DFT results

## LiOH, V_H^0 in a sheet, 24-atom cell, from the pure elements
SCAN results
remark: doubtful: it includes the strain energy of another functional's geometry
E_form: 2.85 eV

## GaAgSbCl(11-20) (R3m, No. 160), 8.7 Å film
GGA-PBE results
nearest-neighbor distance averaged over all atoms: 2.505 Å
slab thickness between the outermost nuclei: 7.379 Å
shortest interatomic distance: 2.298 Å

## Zr2HfN3(10-10) (P-3m1, No. 164), 8.3 Å film
r²SCAN+rVV10 results
workfunction: 3.82 eV

## TiCl3, Pb_Ti in a sheet, 25% Pb
HSEsol results
net spin magnetic moment per cell: 2 μB
maximum site-projected spin moment: 0.872 μB